DFT results

1. AlIn5P3As3 (Cm, No. 8): PBE alloy formation enthalpy from the Cm parent compounds Al2PAs and In2PAs 6.391 meV atom⁻¹
2. AlInPAs (Cm, No. 8): PW91 (remark: doubtful: it includes the strain energy of another functional's geometry) alloy formation enthalpy from the Cm parent compounds Al2PAs and In2PAs 4.979 meV atom⁻¹